Relaxed structures from a DFT study of these cases:
- a Ga vacancy with added 3 H near the interface of amorphous Al2O3 on β-Ga2O3(-201)
- a Ga vacancy near the interface of amorphous Al2O3 on β-Ga2O3(-201)

They can include metastable forms and reference structures, such as a clean host or a free molecule. Learned potentials proposed many of the starting structures, and made any amorphous part.

A periodic cell (Al48Ga59O162, charge +1, net moment 2 μB), relaxed in HSE06:
269
Lattice="10.5862 0 0 0.3246 10.5813 0 0 0 25.3893" pbc="T T T"
Al 0.481 9.932 0.006
Ga 5.989 8.691 0.097
Ga 3.688 6.664 0.182
Ga 9.899 2.241 0.345
Ga 7.848 0.147 0.399
Ga 1.704 4.234 0.435
O 5.463 6.945 0.733
O 3.392 4.861 0.787
O 0.42 5.519 1.045
O 7.627 9.076 1
O 1.007 2.664 1.064
O 6.231 4.024 1.137
O 8.42 6.139 1.128
O 4.782 9.953 1.074
O 9.61 0.462 1.157
O 6.677 1.437 1.235
O 3.902 1.907 1.218
O 2.629 7.693 1.256
O 10.51 8.486 1.279
O 1.866 10.422 1.292
O 8.835 3.382 1.383
Ga 4.359 3.763 2.049
Ga 6.465 5.887 1.97
Ga 8.713 8.014 2.145
Ga 3.236 9.272 2.129
Ga 2.1 1.596 2.212
Ga 1.059 7.187 2.212
Ga 5.092 0.784 2.381
Ga 7.298 2.896 2.45
Ga 9.401 4.943 2.438
Ga 10.872 10.098 2.603
O 2.782 3.214 3.124
O 4.957 5.312 3.082
O 7.137 7.349 3.102
O 9.913 6.704 3.231
O 3.343 0.374 3.269
O 5.537 2.515 3.286
O 7.7 4.622 3.337
O 2.089 6.026 3.389
O 4.311 8.179 3.373
O 1.506 8.819 3.384
O 9.284 9.43 3.413
O 0.648 1.07 3.455
O 10.54 3.923 3.538
O 6.481 10.244 3.472
O 8.35 1.759 3.577
Ga 3.797 6.494 3.906
Ga 1.675 4.358 4.028
Ga 6.01 8.52 3.965
Ga 7.826 0.084 4.103
Ga 10.036 2.258 4.116
Ga 3.246 0.463 5.128
Ga 5.438 2.608 5.13
Ga 9.789 6.854 5.099
Ga 7.625 4.729 5.181
Ga 1.415 8.916 5.228
O 4.942 0.937 5.667
O 7.112 3.054 5.732
O 9.316 5.181 5.716
O 0.882 7.24 5.712
O 3.107 9.379 5.71
O 3.692 6.567 5.816
O 5.899 8.662 5.845
O 7.741 0.211 5.944
O 2.12 1.658 5.945
O 4.287 3.792 5.871
O 1.537 4.455 5.899
O 9.921 2.371 5.968
O 6.483 5.907 5.952
O 8.653 8.008 5.95
O 10.842 10.134 5.963
Ga 4.892 5.359 6.832
Ga 8.178 1.99 6.94
Ga 2.736 3.199 6.866
Ga 1.931 6.206 6.933
Ga 7.081 7.462 6.949
Ga 4.118 8.33 6.941
Ga 6.304 10.417 6.868
Ga 0.564 1.083 6.974
Ga 10.326 4.108 6.971
Ga 9.283 9.549 6.961
O 9.365 0.763 7.949
O 6.643 1.35 7.945
O 3.196 4.93 7.878
O 5.285 7.074 7.933
O 2.534 7.737 7.93
O 7.448 9.18 7.94
O 4.749 9.927 7.871
O 0.962 2.868 7.959
O 8.724 3.558 7.983
O 0.408 5.615 8.002
O 1.616 0.036 8.204
O 8.124 6.401 8.233
O 10.325 8.509 8.201
O 3.768 2.227 8.266
O 5.848 4.276 8.268
Ga 9.833 6.836 8.726
Ga 3.304 0.463 8.805
Ga 5.546 2.496 8.756
Ga 7.574 4.75 8.8
Ga 1.456 8.946 8.829
Ga 3.681 4.429 9.545
Ga 9.156 0.936 9.785
Ga 0.81 2.982 9.806
Ga 5.055 7.281 9.811
Ga 7.167 9.371 9.781
O 4.016 8.635 10.287
O 8.866 9.866 10.271
O 0.234 1.365 10.418
O 6.811 7.656 10.38
O 2.446 3.506 10.456
O 4.671 5.594 10.476
O 5.743 0.013 10.583
O 3.072 0.686 10.638
O 7.916 2.072 10.571
O 5.215 2.837 10.578
O 10.119 4.117 10.56
O 9.937 6.97 10.632
O 1.073 9.202 10.597
O 7.488 4.911 10.686
Ga 9.96 8.905 11.402
Ga 8.538 3.532 11.594
Ga 10.555 5.533 11.648
Ga 4.467 9.833 11.613
Ga 1.332 0.179 11.653
Ga 6.377 1.459 11.651
Ga 3.475 2.333 11.718
Ga 7.753 6.664 11.729
Ga 5.666 4.551 11.79
O 1.361 7.394 12.451
O 8.538 8.209 12.524
O 1.884 1.846 12.62
O 4.092 3.914 12.646
O 10.598 10.277 12.593
O 4.737 1.217 12.724
O 6.895 3.296 12.716
O 1.242 4.763 12.739
O 7.496 0.446 12.823
O 9.072 5.499 12.798
O 6.307 6.07 12.775
O 5.682 8.891 12.809
O 2.904 9.791 12.766
O 9.646 2.623 12.856
O 3.503 6.816 12.97
Ga 0.779 3.057 13.338
O 0.671 7.842 13.328
Ga 9.186 0.912 13.361
Ga 2.976 5.182 13.376
Ga 7.358 9.343 13.393
Ga 5.099 7.302 13.525
Al 4.671 1.172 14.51
Al 6.872 3.38 14.52
Al 2.766 9.693 14.514
Al 9.109 5.547 14.616
O 6.294 1.763 14.968
O 4.454 10.134 14.993
O 1.251 0.282 15.139
O 8.521 3.908 15.056
O 9.084 1.024 15.2
O 0.819 3.059 15.214
O 5.648 4.524 15.187
O 2.824 4.918 15.172
O 0.184 5.882 15.192
O 7.284 9.507 15.249
O 3.534 2.275 15.339
O 7.986 6.704 15.332
O 5.337 7.406 15.371
O 2.254 8.304 15.488
O 9.99 8.744 15.645
Al 0.681 7.516 15.693
Al 6.402 6.068 15.889
Al 1.875 1.711 15.974
Al 4.061 3.872 16.046
Al 7.262 0.71 16.134
Al 9.525 2.734 16.235
Al 1.268 4.67 16.186
Al 5.521 9.099 16.216
Al 10.517 10.421 16.228
Al 8.367 8.383 16.469
O 5.653 0.222 17.047
O 7.897 2.317 17.035
O 0.088 1.492 17.094
O 10.385 4.121 17.186
O 1.236 7.049 17.342
O 8.673 10.291 17.275
O 2.589 4.164 17.38
O 6.824 5.271 17.395
O 6.729 8.177 17.38
Al 2.384 8.489 17.441
O 4.022 9.179 17.405
O 1.048 9.68 17.53
O 2.604 1.155 17.56
O 5.033 3.515 17.642
O 9.164 7.19 17.732
Al 4.118 0.28 17.926
Al 6.903 3.421 18.078
Al 1.057 0.641 18.325
Al 8.076 5.943 18.378
Al 3.751 4.139 18.688
Al 10.68 7.392 18.698
Al 7.775 0.571 18.849
Al 10.153 4.121 18.918
O 8.399 4.279 18.972
Al 6.643 8.321 19.145
O 6.606 1.948 19.169
O 2.288 8.088 19.42
O 4.136 5.588 19.627
O 10.664 5.761 19.557
O 4.373 0.506 19.682
O 7.441 6.826 19.749
O 7.568 9.665 19.742
O 0.446 2.903 19.838
O 4.981 8.372 19.761
O 9.147 0.728 19.89
O 10.343 8.619 19.91
O 1.176 0.273 19.972
O 3.459 2.981 19.988
Al 3.662 7.224 20.098
Al 5.204 2.111 20.292
Al 1.919 3.092 20.816
Al 1.267 9.197 20.792
Al 4.425 9.755 20.785
Al 10.511 1.316 20.928
Al 9.072 9.64 20.884
O 5.798 3.752 20.96
Al 5.006 5.317 21.332
Al 0.308 5.825 21.309
Al 7.968 6.506 21.414
O 1.643 4.671 21.664
O 2.915 9.446 21.731
O 9.226 5.248 21.828
O 4.084 6.882 21.778
O 0.955 7.333 21.927
O 8.668 8.039 21.901
O 10.606 10.259 21.904
O 5.422 1.508 21.974
O 1.552 1.863 21.96
O 6.389 6.25 22.085
O 5.524 9.362 22.099
O 9.487 2.225 22.237
O 8.156 10.553 22.325
Al 6.171 0.096 22.746
Al 5.609 3.164 22.765
O 4.276 4.422 22.753
Al 5.483 7.671 22.811
Al 8.889 3.748 22.903
Al 9.267 0.664 23.223
Al 2.638 4.767 23.16
O 7.196 3.711 23.485
Al 3.123 9.428 23.528
Al 8.642 8.313 23.65
Al 1.744 1.734 23.677
Al 1.006 7.393 23.671
O 6.932 7.992 23.956
O 3.069 0.547 24.075
O 2.06 3.42 24.143
O 2.205 6.155 24.179
O 9.896 7.057 24.189
O 4.273 8.17 24.161
O 1.543 8.967 24.221
O 0.249 1.032 24.348
O 5.282 2.433 24.4
O 9.764 4.172 24.386
O 9.434 9.735 24.387
O 6.217 10.516 24.495
O 8.281 1.675 24.661
Al 4.504 0.981 25.124
Al 6.837 2.878 25.134
Al 9.619 5.682 25.263

A periodic cell (Al48Ga59O162, net moment 1 μB), relaxed in HSE06:
269
Lattice="10.5862 0 0 0.3246 10.5813 0 0 0 25.3893" pbc="T T T"
Al 0.469 9.931 0.01
Ga 5.979 8.691 0.103
Ga 3.674 6.669 0.187
Ga 9.886 2.241 0.346
Ga 7.835 0.148 0.404
Ga 1.69 4.237 0.438
O 5.452 6.946 0.738
O 3.38 4.864 0.79
O 0.404 5.519 1.048
O 7.616 9.077 1.005
O 0.994 2.665 1.065
O 6.218 4.025 1.143
O 8.406 6.138 1.131
O 4.77 9.958 1.081
O 9.598 0.463 1.16
O 6.667 1.44 1.243
O 3.89 1.91 1.226
O 2.616 7.698 1.263
O 10.498 8.489 1.284
O 1.853 10.426 1.298
O 8.82 3.383 1.384
Ga 6.456 5.889 1.977
Ga 4.348 3.768 2.054
Ga 3.223 9.279 2.141
Ga 2.087 1.602 2.221
Ga 1.046 7.194 2.224
Ga 8.702 8.019 2.153
Ga 5.079 0.791 2.396
Ga 9.39 4.946 2.444
Ga 7.288 2.898 2.461
Ga 10.858 10.107 2.609
O 2.768 3.222 3.124
O 4.944 5.318 3.082
O 7.125 7.355 3.104
O 9.9 6.71 3.234
O 3.329 0.383 3.279
O 5.526 2.523 3.296
O 7.69 4.627 3.341
O 2.08 6.028 3.386
O 4.304 8.184 3.372
O 1.492 8.829 3.389
O 9.27 9.44 3.417
O 0.633 1.079 3.458
O 10.531 3.923 3.539
O 6.476 10.248 3.473
O 8.343 1.762 3.583
Ga 3.786 6.5 3.912
Ga 1.664 4.364 4.039
Ga 6.001 8.527 3.975
Ga 7.815 0.091 4.124
Ga 10.025 2.263 4.138
Ga 3.232 0.482 5.144
Ga 5.428 2.622 5.147
Ga 9.771 6.869 5.108
Ga 7.613 4.74 5.189
Ga 1.395 8.938 5.237
O 4.935 0.945 5.662
O 7.107 3.064 5.737
O 9.308 5.189 5.711
O 0.871 7.253 5.697
O 3.095 9.389 5.698
O 3.68 6.577 5.811
O 5.892 8.679 5.847
O 2.096 1.68 5.942
O 4.269 3.806 5.875
O 1.526 4.468 5.904
O 6.46 5.928 5.927
O 8.634 8.031 5.942
O 7.728 0.231 5.96
O 9.906 2.383 5.986
O 10.821 10.156 5.968
Ga 4.884 5.373 6.834
Ga 2.72 3.208 6.887
Ga 1.91 6.224 6.93
Ga 7.065 7.478 6.948
Ga 4.107 8.346 6.939
Ga 6.296 10.441 6.893
Ga 0.545 1.103 6.999
Ga 8.164 2.007 6.979
Ga 10.313 4.125 6.989
Ga 9.268 9.564 6.984
O 3.176 4.956 7.877
O 5.275 7.091 7.922
O 2.524 7.751 7.916
O 4.733 9.943 7.853
O 9.352 0.773 7.981
O 6.614 1.387 7.952
O 0.947 2.896 7.98
O 8.715 3.579 7.995
O 0.389 5.639 7.995
O 7.451 9.203 7.955
O 1.615 0.044 8.182
O 3.754 2.221 8.245
O 8.098 6.399 8.195
O 10.321 8.501 8.181
O 5.836 4.297 8.254
Ga 9.795 6.842 8.739
Ga 3.294 0.468 8.812
Ga 5.507 2.53 8.771
Ga 7.553 4.763 8.814
Ga 1.444 8.959 8.82
Ga 3.613 4.539 9.573
Ga 9.19 0.917 9.844
Ga 0.788 3.039 9.843
Ga 5.068 7.326 9.804
Ga 7.229 9.384 9.821
O 4.035 8.688 10.255
O 8.931 9.834 10.321
O 0.269 1.392 10.421
O 6.818 7.668 10.363
O 2.453 3.524 10.452
O 4.67 5.643 10.473
O 5.787 0.03 10.593
O 3.099 0.718 10.635
O 7.967 2.086 10.613
O 5.236 2.849 10.597
O 10.155 4.189 10.637
O 9.774 6.935 10.606
O 1.109 9.226 10.572
O 7.461 4.906 10.686
Ga 10.053 8.836 11.481
Ga 8.576 3.58 11.639
Ga 4.489 9.864 11.606
Ga 1.353 0.184 11.658
Ga 6.41 1.485 11.665
Ga 3.493 2.361 11.73
Ga 7.766 6.674 11.709
Ga 5.676 4.559 11.787
Ga 10.563 5.646 11.782
O 8.512 8.2 12.55
O 1.907 1.857 12.623
O 4.088 3.962 12.639
O 0.505 7.458 12.571
O 10.627 10.295 12.597
O 4.755 1.24 12.732
O 6.895 3.296 12.731
O 6.285 6.093 12.749
O 7.5 0.448 12.85
O 1.259 4.749 12.771
O 9.009 5.419 12.827
O 5.67 8.9 12.804
O 2.946 9.827 12.756
O 9.661 2.618 12.892
O 3.424 6.885 12.979
Ga 9.199 0.902 13.368
Ga 0.796 3.055 13.354
Ga 2.959 5.23 13.391
Ga 7.348 9.337 13.393
Ga 5.058 7.306 13.495
O 1.004 7.878 13.669
Al 4.667 1.151 14.513
Al 6.855 3.353 14.528
Al 2.761 9.642 14.493
Al 9.087 5.49 14.647
O 6.29 1.739 14.997
O 4.453 10.118 15.008
O 1.251 0.235 15.142
O 8.494 3.855 15.105
O 9.081 0.989 15.216
O 0.826 3.021 15.235
O 5.635 4.503 15.191
O 2.819 4.915 15.189
O 10.739 5.8 15.219
O 3.532 2.255 15.342
O 7.977 6.668 15.349
O 7.283 9.482 15.253
O 5.33 7.39 15.351
Al 0.749 7.462 15.568
O 2.346 8.297 15.57
O 10.015 8.687 15.658
Al 6.383 6.052 15.887
Al 1.878 1.669 15.968
Al 4.046 3.856 16.046
Al 7.273 0.657 16.127
Al 1.251 4.641 16.205
Al 5.514 9.07 16.217
Al 10.525 10.363 16.232
Al 9.525 2.678 16.258
Al 8.382 8.335 16.46
O 5.673 0.19 17.073
O 0.092 1.441 17.102
O 7.909 2.244 17.1
O 10.375 4.064 17.209
O 1.231 7.009 17.303
O 8.683 10.237 17.273
O 2.58 4.14 17.395
O 6.805 5.242 17.396
O 6.722 8.135 17.374
Al 2.394 8.451 17.418
O 4.042 9.152 17.445
O 2.612 1.123 17.56
O 5.023 3.489 17.649
O 1.05 9.634 17.552
O 9.146 7.162 17.746
Al 4.128 0.254 17.933
Al 6.892 3.395 18.085
Al 1.07 0.596 18.319
Al 8.051 5.927 18.379
Al 3.744 4.119 18.693
Al 10.685 7.381 18.659
Al 7.766 0.573 18.816
Al 10.134 4.109 18.929
O 8.38 4.268 18.987
Al 6.634 8.312 19.134
O 6.586 1.94 19.193
O 2.274 8.054 19.431
O 4.134 5.568 19.638
O 10.662 5.748 19.552
O 4.361 0.493 19.696
O 7.555 9.66 19.73
O 7.415 6.811 19.753
O 4.98 8.351 19.782
O 9.125 0.716 19.889
O 0.422 2.897 19.865
O 10.332 8.596 19.901
O 1.163 0.261 19.977
O 3.448 2.971 20.003
Al 3.656 7.205 20.1
Al 5.188 2.098 20.306
Al 1.903 3.085 20.823
Al 1.253 9.175 20.781
Al 4.412 9.737 20.789
Al 10.494 1.305 20.919
Al 9.058 9.632 20.862
O 5.786 3.74 20.982
Al 4.997 5.305 21.342
Al 0.298 5.823 21.299
Al 7.954 6.497 21.41
O 1.632 4.667 21.67
O 2.9 9.434 21.735
O 9.215 5.242 21.83
O 4.07 6.867 21.788
O 0.94 7.327 21.933
O 8.653 8.031 21.896
O 10.588 10.249 21.9
O 5.405 1.5 21.992
O 1.543 1.854 21.968
O 6.379 6.241 22.097
O 5.501 9.356 22.115
O 9.471 2.216 22.241
O 8.141 10.536 22.333
Al 6.156 0.087 22.753
Al 5.596 3.157 22.776
O 4.266 4.418 22.77
Al 5.47 7.661 22.816
Al 8.878 3.743 22.904
Al 9.256 0.652 23.219
Al 2.624 4.766 23.164
O 7.186 3.707 23.496
Al 3.11 9.422 23.529
Al 8.628 8.316 23.641
Al 1.733 1.729 23.682
Al 0.989 7.39 23.673
O 6.92 7.992 23.961
O 3.057 0.54 24.083
O 2.048 3.417 24.148
O 2.187 6.152 24.186
O 9.879 7.057 24.192
O 4.258 8.162 24.169
O 1.531 8.963 24.226
O 0.237 1.028 24.351
O 5.271 2.429 24.414
O 9.752 4.17 24.389
O 9.424 9.731 24.391
O 6.207 10.513 24.504
O 8.269 1.671 24.666
Al 4.492 0.975 25.135
Al 6.827 2.876 25.145
Al 9.603 5.681 25.265

A periodic cell (Al48Ga59O162, charge -1, net moment 2 μB), relaxed in HSE06:
269
Lattice="10.5862 0 0 0.3246 10.5813 0 0 0 25.3893" pbc="T T T"
Al 0.461 9.94 0.028
Ga 5.968 8.689 0.113
Ga 3.671 6.664 0.218
Ga 7.835 0.148 0.421
Ga 9.874 2.255 0.351
Ga 1.683 4.241 0.44
O 3.372 4.859 0.814
O 5.445 6.946 0.767
O 7.606 9.08 1.021
O 0.986 2.671 1.073
O 0.393 5.517 1.068
O 4.763 9.959 1.105
O 9.595 0.469 1.173
O 3.885 1.913 1.242
O 6.207 4.017 1.162
O 8.388 6.133 1.167
O 6.653 1.435 1.262
O 2.609 7.697 1.293
O 10.488 8.496 1.317
O 1.847 10.43 1.32
O 8.814 3.386 1.412
Ga 6.452 5.892 2.011
Ga 4.339 3.765 2.082
Ga 2.074 1.607 2.233
Ga 8.687 8.032 2.186
Ga 3.214 9.283 2.168
Ga 1.037 7.198 2.259
Ga 5.07 0.796 2.421
Ga 7.273 2.899 2.485
Ga 9.379 4.947 2.481
Ga 10.843 10.114 2.631
O 2.756 3.222 3.147
O 4.933 5.32 3.104
O 7.111 7.371 3.136
O 3.317 0.394 3.3
O 5.509 2.524 3.337
O 9.891 6.718 3.263
O 7.672 4.633 3.364
O 2.075 6.029 3.418
O 4.294 8.189 3.406
O 1.482 8.838 3.418
O 9.25 9.459 3.44
O 0.62 1.087 3.474
O 6.462 10.257 3.506
O 8.331 1.763 3.601
O 10.524 3.925 3.566
Ga 3.783 6.502 3.95
Ga 5.987 8.54 4.018
Ga 1.657 4.362 4.073
Ga 7.796 0.103 4.172
Ga 10.011 2.266 4.166
Ga 9.759 6.88 5.142
Ga 3.199 0.523 5.163
Ga 5.396 2.631 5.203
Ga 7.582 4.754 5.219
Ga 1.382 8.959 5.269
O 4.906 0.944 5.715
O 9.286 5.199 5.726
O 0.862 7.27 5.72
O 3.081 9.427 5.728
O 7.09 3.069 5.751
O 3.679 6.602 5.846
O 4.236 3.833 5.919
O 1.503 4.487 5.933
O 6.428 5.956 5.928
O 8.615 8.059 5.946
O 5.871 8.706 5.895
O 7.695 0.252 6.007
O 2.064 1.716 5.961
O 9.883 2.387 6.008
O 10.793 10.172 5.982
Ga 4.869 5.373 6.91
Ga 4.094 8.354 6.941
Ga 0.512 1.129 7.014
Ga 8.119 2.02 7.036
Ga 2.686 3.249 6.968
Ga 10.302 4.137 7.009
Ga 1.902 6.244 6.96
Ga 7.066 7.488 6.954
Ga 9.246 9.585 7.016
Ga 6.269 10.476 6.994
O 5.288 7.111 7.938
O 2.52 7.795 7.928
O 9.326 0.776 8.018
O 6.546 1.451 7.999
O 0.927 2.909 8.009
O 8.73 3.579 8.007
O 3.128 5.022 7.95
O 0.36 5.667 8.012
O 7.458 9.228 8.005
O 4.715 9.886 7.987
O 1.571 0.046 8.189
O 3.748 2.192 8.175
O 5.896 4.324 8.205
O 8.093 6.408 8.194
O 10.294 8.499 8.194
Ga 3.24 0.525 8.772
Ga 5.414 2.649 8.804
Ga 7.58 4.758 8.819
Ga 9.772 6.854 8.813
Ga 1.393 8.956 8.843
Ga 3.034 5.1 9.809
Ga 5.238 7.211 9.793
Ga 9.228 0.889 9.897
Ga 0.786 3.053 9.894
Ga 7.351 9.378 9.894
O 4.121 8.633 10.317
O 0.321 1.371 10.422
O 2.513 3.462 10.372
O 4.655 5.621 10.432
O 1.661 6.253 10.39
O 6.881 7.672 10.393
O 9.034 9.807 10.43
O 5.86 0 10.642
O 3.163 0.693 10.605
O 8.056 2.109 10.641
O 1.156 9.198 10.613
O 5.313 2.792 10.654
O 10.224 4.257 10.664
O 7.461 4.885 10.673
O 9.638 6.961 10.657
Ga 1.376 0.197 11.634
Ga 6.496 1.539 11.655
Ga 3.522 2.418 11.678
Ga 8.673 3.658 11.669
Ga 5.7 4.535 11.749
Ga 7.89 6.645 11.729
Ga 10.173 8.717 11.683
Ga 4.611 10.06 11.722
Ga 0.206 5.821 11.807
O 1.965 1.844 12.6
O 8.49 8.207 12.615
O 4.764 1.213 12.74
O 4.12 3.962 12.652
O 6.329 6.077 12.697
O 2.983 9.803 12.677
O 10.719 10.279 12.686
O 6.93 3.296 12.751
O 1.317 4.693 12.834
O 9.073 5.377 12.804
O 0.457 7.432 12.844
O 5.672 8.9 12.804
O 7.516 0.466 12.866
O 9.706 2.59 12.862
O 3.478 6.832 12.882
Ga 9.228 0.899 13.356
Ga 0.829 3.018 13.382
Ga 2.982 5.217 13.443
Ga 5.102 7.265 13.441
Ga 7.348 9.356 13.396
Al 2.805 9.707 14.395
Al 4.676 1.196 14.538
Al 6.888 3.366 14.543
Al 9.139 5.471 14.622
Al 0.543 7.611 14.591
O 6.301 1.753 15.032
O 4.465 10.137 14.964
O 8.536 3.854 15.114
O 2.153 8.22 15.134
O 1.311 0.202 15.172
O 9.091 0.973 15.202
O 0.738 2.877 15.215
O 5.667 4.515 15.215
O 0.186 5.94 15.156
O 7.269 9.488 15.249
O 2.865 5.013 15.26
O 8.025 6.663 15.333
O 5.355 7.373 15.303
O 3.532 2.288 15.377
O 9.991 8.737 15.423
Al 6.433 6.064 15.903
Al 1.862 1.684 16
Al 7.323 0.647 16.109
Al 4.054 3.89 16.096
Al 9.656 2.7 16.216
Al 5.571 9.042 16.153
Al 10.521 10.335 16.161
Al 1.37 5.147 16.446
Al 8.465 8.292 16.427
Al 2.342 8.303 16.924
O 5.655 0.106 17.081
O 0.116 1.346 17.13
O 7.987 2.218 17.112
O 10.5 4.142 17.193
O 8.723 10.184 17.24
O 6.759 8.075 17.341
O 3.948 9.026 17.261
O 2.665 4.186 17.444
O 6.918 5.247 17.39
O 1.52 6.781 17.354
O 1.042 9.425 17.47
O 2.609 1.014 17.551
O 5.097 3.513 17.674
O 9.312 7.19 17.715
Al 4.095 0.117 17.909
Al 6.973 3.401 18.083
Al 1.087 0.4 18.279
Al 8.191 5.955 18.351
Al 3.821 4.119 18.73
Al 0.335 7.431 18.678
Al 7.791 0.559 18.793
Al 10.211 4.113 18.914
O 8.459 4.27 18.975
Al 6.631 8.285 19.103
O 6.616 1.925 19.183
O 10.705 5.749 19.557
O 4.358 0.441 19.666
O 4.177 5.561 19.678
O 7.471 6.812 19.72
O 2.103 7.902 19.656
O 4.926 8.343 19.717
O 7.543 9.646 19.702
O 9.125 0.692 19.896
O 0.444 2.885 19.876
O 10.302 8.587 19.924
O 1.153 0.178 19.956
O 3.48 2.946 20.01
Al 3.613 7.178 20.117
Al 5.205 2.065 20.281
Al 1.927 3.072 20.819
Al 1.226 9.107 20.843
Al 9.052 9.615 20.85
Al 4.406 9.713 20.793
Al 10.514 1.28 20.895
O 5.801 3.718 20.99
Al 0.32 5.824 21.3
Al 5.025 5.299 21.35
Al 7.982 6.499 21.387
O 1.659 4.662 21.674
O 9.232 5.239 21.838
O 4.092 6.867 21.805
O 2.909 9.434 21.772
O 8.641 8.033 21.917
O 10.592 10.246 21.918
O 5.394 1.474 21.981
O 1.564 1.831 21.958
O 0.892 7.317 22.014
O 6.407 6.242 22.079
O 5.532 9.323 22.087
O 9.485 2.21 22.246
O 8.138 10.538 22.335
Al 6.153 0.069 22.749
Al 5.6 3.135 22.767
O 4.284 4.416 22.782
Al 5.481 7.649 22.82
Al 8.882 3.738 22.901
Al 9.261 0.644 23.211
Al 2.64 4.764 23.17
O 7.186 3.694 23.499
Al 3.101 9.413 23.556
Al 1.729 1.723 23.677
Al 0.969 7.372 23.739
Al 8.621 8.306 23.659
O 6.914 7.976 23.983
O 3.046 0.535 24.107
O 2.048 3.413 24.149
O 2.189 6.136 24.219
O 9.855 7.049 24.246
O 4.263 8.163 24.187
O 1.525 8.951 24.267
O 0.234 1.028 24.361
O 5.268 2.415 24.414
O 9.738 4.156 24.41
O 9.417 9.729 24.404
O 6.186 10.499 24.502
O 8.258 1.67 24.686
Al 4.485 0.97 25.15
Al 6.817 2.872 25.152
Al 9.577 5.663 25.3
